Computed values

With r2SCAN+rVV10, we obtain for the reaction Ge-S + H2S → Ge-SH + H-S of one molecule with one Ge-S bond in GeS<sub>2</sub> (amorphous) (post-reaction structure for a 2.22 Å scissile bond chosen as representative, where the attacked germanium had 4 S ligands and the leaving sulfur bound 2 Ge at 106° to the bond) (remark: a learned potential made the glass) a Bader charge on Ge at the site of attack of 1.40 e, a Bader charge on the leaving S atom of -0.32 e, a net Bader charge on the reacting molecule's S of -0.36 e and an AIM charge on the hydrogen atom being transferred of 0.01 e. With ωB97M-V//r2SCAN+rVV10, we obtain for the etch reaction 1/2 Y2O3(s) + 3 CF3COOH(g) → Y(CF3COO)3(g) + 1.5 H2O(g) of crystalline Y<sub>2</sub>O<sub>3</sub> (Ia-3) (remark: only r2SCAN+rVV10 has a lab check's verdict) an overall reaction energy, normalized per atom removed of 0.49 eV. With HSE06 ΔSCF on r2SCAN+rVV10 geometries, we obtain for a surface Ga atom (bonded to 3 As, and to N of the adsorbate; 0.2 Å below the adsorbate-free surface's top heavy atom) beside the adsorbed product of the step N2H4 → NHNH2* + H* (N2H4 dissociates at a bond to H) on clean GaAs(110) surface (coverage = 0.74/nm2) (remark: its lab check passed, but had no case like this; its calibration, in a metal, may not carry over; the product may have lower forms) a BE(Ga 2p3/2) relative to E<sub>vac</sub> of the surface prior to adsorption (single-line experimental calibration) of 1121.79 eV. With HSE06 ΔSCF, we obtain for an O atom (bonded to 1 Ge at 1.84 Å and 2 Al at 1.85 to 1.92 Å; 1.8 Å from the defect's centre; 1.5 Å into the amorphous Al2O3 from the interface) at a Ge dangling bond (backed by three Ge) (charge +1; 0.3 Å into the Ge from the interface) in a stack of Ge(001) with an overlayer of Al<sub>2</sub>O<sub>3</sub> (remark: atoms' shifts narrowly missed their lab check; one small model of the interface; includes a wider rearrangement of the stack) a ΔBE(O 1s) vs. the interior mean of defect-free amorphous Al<sub>2</sub>O<sub>3</sub> of 0.17 eV. With r²SCAN, we obtain for an O atom (of a hydroxyl; neighbours Ga at 1.86 Å (which has 5 O), Ga at 1.94 Å (5 O); H at 0.997 Å; 1.0 Å from the defect) at interstitial H (charge +1; as a hydroxyl; nearest metals Ga at 2.3 Å, Ga at 2.3 Å, Ga at 2.5 Å, Ga at 3.3 Å and Ga at 3.3 Å) in a-Ga-Zn-O (cation ratio Ga:Zn = 5:1) (remark: not checked against measurements; a learned potential made the glass; without the cell's charged background, about 0.2 eV higher per unit of positive charge; with the core hole its sign may differ) an O 1s binding energy shift in the initial-state approximation, relative to the O mean in the pristine film of 0.54 eV and an initial-state O 1s core-level shift (CLS) from the same atom's binding energy in the pristine structure of 1.15 eV. Calculations on Ge on Zn's site in zinc-blende ZnSe (F-43m) (charge +2) with r²SCAN (remark: such values missed their lab check, which had only other elements) yield a ΔE<sub>B</sub>(Se 3d) relative to the perfect crystal (initial state, mean of 4 atoms 2.4 Å from the defect centre) of 1.51 eV and a ΔE<sub>B</sub>(Zn 2p) relative to the perfect crystal (initial state, mean of 11 atoms 4.1 Å from the defect centre) of 0.76 eV. With r2SCAN+rVV10, we obtain for antipolar HfO<sub>2</sub> (Pbca, No. 61) with 3.12% N occupancy of the anion positions and 1.56% of the O positions unoccupied to compensate (coherent with the polar phase's (111) plane at 0% biaxial strain, in its own energetically preferred orientation, Hf<sub>32</sub>O<sub>61</sub>N<sub>2</sub> simulation cell) an effective CN of Hf of 6.8, an average bond length of Hf of 2.134 Å, an effective CN of O of 3.4, an average bond length of O of 2.133 Å, an effective CN of N of 3.8 and an average bond length of N of 2.116 Å. Calculations on Pt on C's site in NbC (Fm-3m) with PBEsol on r2SCAN geometries (remark: not checked against measurements; the ideal crystal is unstable in this method) yield a dissolution energy of Pt with bulk Pt and diamond as reference states of 3.38 eV. With PBEsol, we obtain for the surface step with line direction [0001] on the (10-10) plane of Co (No. 194) (one-layer step derived from non-reconstructed vicinal (3-1-20), 6.1 Å terraces capped by a narrowly spaced plane pair, energetically preferred edge termination at the PBEsol level, its lowest-coordination site being Co with 7 nearest neighbors, results for the Co atom having 8 neighbors inside a 2.92 Å radius) a displacement u<sub>⊥</sub> from the bulk lattice site (normal to the vicinal plane, positive outwards) of -0.04 Å, an average bond length change relative to bulk of -1.1 %, a mean energy of the filled d states (E<sub>F</sub> set to zero) of -2.10 eV and a magnetic moment on the atom of 1.80 Bohr magnetons. With HSE06, we obtain for Ga on Si's site next to interstitial K in α-quartz SiO2 (P3221) (charge +1, spin 1/2, about C1 symmetry) (remark: HSE06, which gave the structure, may spread the hole too far) a sum of Ga atomic spin populations of -0.01 electrons, a sum of K atomic spin populations of 0.00 electrons, a sum of O atomic spin populations of 1.02 electrons and a sum of Si atomic spin populations of -0.01 electrons. Calculations on one additional N atom incorporated in an amorphous Ta<sub>4</sub>N matrix (averaged over the simulated samples, no tunneling contribution) with r2SCAN + harmonic transition-state theory (remark: not checked against measurements; exchange with the host's own atoms wasn't searched, and may be easier; for H in metallic glasses such barriers are mostly above the measured ones; a learned potential made the glass; may be off by several orders of magnitude) yield a common logarithm of the diffusion coefficient D (m² s⁻¹) at 25 °C of -43.0, a common logarithm of the diffusion coefficient D (m² s⁻¹) at 100 °C of -35.6 and a common logarithm of the diffusion coefficient D (m² s⁻¹) at 400 °C of -22.6. With r2SCAN+rVV10, we obtain for a parallel bilayer of Bi2Se3 in AbCaB CaBcA stacking (sites lettered from the bottom, anions in capitals) (remark: not checked against measurements) a valence band maximum at 0.05 of the way from Γ to M relative to the upper vacuum level of -5.877 eV, a fraction of the VBM probability density in layer 1 from the bottom of 50 %, a fraction of the VBM probability density in layer 2 from the bottom of 50 %, a CBM energy at the Γ point referenced to the top-surface vacuum level of -5.028 eV, a projected weight of the lowest-energy conduction band state on layer 1 from the bottom of 50 % and a projected weight of the lowest-energy conduction band state on layer 2 from the bottom of 50 %.